Pb2SSe in C2/m, (010) surface, 6.3 Å film / PBEsol / WF 4.1 eV
Al3PAs2 in P3m1, (11-20) surface, 9.9 Å film / PET-OMat-S (machine-learned potential) / surface energy γ 0.8 J/m^2
Al3 As2 Sb1 in P3m1, (11-20) surface, 8.3 Å slab / PBE / mean nearest-neighbour distance 2.499 Å / film thickness t from the outermost nuclear positions 7.305 Å / minimum interatomic distance 2.449 Å
Co1 Ni1 Si2 in P4/mmm, (110) surface, 11.8 Å slab / r²SCAN+rVV10 / near-Fermi-level density of states (DOS, window half-width ≈ 0.2 eV) 0.540 states/eV per atom
Al2 C1 Te1 in R3m, (11-20) surface, 12.7 Å slab / PET-MAD-S 1.6 (machine-learned potential) / surface energy γ 0.4 J/m^2
As2 Fe1 K1 Mn1 in Cmme / LDA / magnetization M 0.5 μ_B/atom
ordered ZnS0.5Te0.5 in P3m1, neutral Te vacancy (site 3 of 3), 36 atoms per supercell / HSE06@PBE / calculated max. energy gap near EF 1.145 eV / calculated HOMO-LUMO gap 1.145 eV; vs lab value: undoped ZnS0.5Te0.5 (alloy): band gap 2.36 eV
antiperovskite Ti3TlN, neutral Tl vacancy, 35 atoms per supercell, pure elements as reference / r2SCAN (remark: doubtful: it includes the strain energy of another functional's geometry) / E_form 2.3 eV
I2 Li4 Pb1 Se2 in P4/mmm, substitutional S on the I site (8-fold site), on 1 of 8 sublattice sites / PBE+D3 (remark: doubtful: the moment doesn't fit the electron count, so bands are partly filled on this k-mesh) / calculated max. energy gap near EF 0.859 eV / calculated HOMO-LUMO gap 0.000 eV
cubic perovskite potassium trifluoronickelate, neutral K vacancy, 40 atoms per supercell / r²SCAN+rVV10 (remark: doubtful) / cell spin magnetic moment 0.001 Bohr magnetons / largest atomic spin magnetic moment 1.748 Bohr magnetons
Cu1 Sb1 Sr1 in P6_3/mmc, neutral Cu-on-Sb antisite defect, 24 atoms per supercell, pure elements as reference / PBEsol / E_form 3.0 eV
Al2 In1 N3 in P3m1, neutral Al vacancy (site 3 of 4), 48 atoms per supercell, pure elements as reference / PBEsol (remark: doubtful) / E_form 9.1 eV
ordered Zr0.5Ti0.5O2 in P2_1/m / PBEsol / unit-cell parameter a 6.176 Å / cell length b 3.623 Å / unit cell dimension c 6.686 Å / ρ 4.954 g/cm^3 / mean nearest-neighbour distance 1.905 Å / ∠(a, c) of the conventional cell 114.5 degrees; vs lab value: Zr0.5Ti0.5O2 (orthorhombic, Pbcn): density 5.15 g/cm³ (theoretical density from unit cell)
Pb1 S1 Se1 Sn1 in R3m, (11-20) surface, 8.5 Å slab / LDA / valence band maximum below the vacuum level 4.8 eV
NaBi in P4/mmm, (110) surface, 4.9 Å film / optB88-vdW / near-Fermi-level density of states (DOS, window half-width ≈ 0.2 eV) 0.350 states/eV per atom
ordered In0.2Ga0.8As0.6Sb0.4 in Imm2 / PET-OMat-S (machine-learned potential) / formation energy from the elements -0.2 eV per atom
vanadium(IV) sulfide (VS2) in P-3m1, two-dimensional crystal, 2-layer-thick film / PBE / WF 5.5 eV
Al3 Ni2 Ti1 in P-3m1 / PBEsol / near-Fermi-level density of states (DOS, window half-width ≈ 0.2 eV) 0.827 states/eV per atom
C3 Hf4 N1 in R-3m, (11-20) surface, 8.2 Å slab / PBE / surface energy γ 3.4 J/m^2
gallium mononitride (GaN) / GLLB-SC / calculated band gap Eg 3.2 eV; vs lab value: band gap 3.4 eV (wurtzite, at Γ)
pyrite-type platinum diantimonide in Pa-3, (001) surface, 13.1 Å slab / PBE / surface energy γ 0.7 J/m^2
Mg3F2Br4 in I4/mmm, (100) surface, 7.7 Å film / PBEsol / electron affinity χ 3.5 eV
In1 N3 Ti2 in P-3m1 / PBEsol / near-Fermi-level density of states (DOS, window half-width ≈ 0.2 eV) 0.300 states/eV per atom / Hill shear modulus 139.7 GPa / Hill-averaged Young's modulus 352.4 GPa / elastic constant C11 448.3 GPa / elastic constant C12 153.6 GPa / elastic constant C13 146.8 GPa
TiPtSe2Te2 in P3m1, sheet, 1 layer / PBE+D3(BJ) (remark: doubtful) / WF 4.9 eV
CdHgTe2 in P-4m2, Bi substituting for Hg, 1 in 8 / PBE / unit-cell parameter a 4.754 Å / unit cell dimension c 6.621 Å / mean dopant–neighbour distance over the 4 closest atoms 3.067 Å / volume change per atom 2.197 %
Be3ZnS2Se2 in R3m / PBEsol / unit-cell parameter a 3.612 Å / unit cell dimension c 35.69 Å / ρ 3.885 g/cm^3 / mean nearest-neighbour distance 2.163 Å / minimum interatomic distance 2.086 Å
Ir1 Ru2 in P-3m1, (0001) surface, 19.7 Å slab / PW91 / near-Fermi-level density of states (DOS, window half-width ≈ 0.2 eV) 1.115 states/eV per atom
Mo1 S2 Se2 V1 in P3m1, neutral Mo vacancy, 24 atoms per supercell, pure elements as reference / PBE+D3(BJ) / E_form 5.8 eV
NbSnS4 in P2/m, sheet, 2 layers / LDA / near-Fermi-level density of states (DOS, window half-width ≈ 0.2 eV) 0.421 states/eV per atom
Zn4Si3GeN8 in P1 / MACE-MPA-0 (machine-learned potential) / volume per atom 11 A^3/atom
ordered Ta0.25Nb0.75C in Pm-3m, neutral Nb vacancy, 32 atoms per supercell / PBE / near-Fermi-level density of states (DOS, window half-width ≈ 0.4 eV) 0.344 states/eV per atom
Li3Al2 in R-3m, Sn substituting for Al, under +1% of biaxial strain in the (0001) plane ({111} on the underlying cubic axes), 1 in 14 / PBE (remark: doubtful: it includes the strain energy of another functional's geometry) / energy of substitution -0.4 eV